Computed values

* Ruddlesden–Popper Sr$_3$V$_2$O$_7$ (I4/mmm, no. 139): r2SCAN+U+rVV10 net magnetization 0.00 μ_B/atom
* Tl2InAlTe4 (I-42m): r2SCAN+rVV10 net magnetization 0.00 μ_B/atom